Simulation summary

r2SCAN meta-GGA gives Rb3NbSe3Te (Cm) (Cm order with 53% unlike pairs) a V/N of 37.9 Å3/atom.

HSE06 hybrid DFT predicts that NiPtZr2Ge2 (R3m) (remark: doubtful: it includes the strain energy of another functional's geometry) has a formation energy of -1.03 eV atom⁻¹.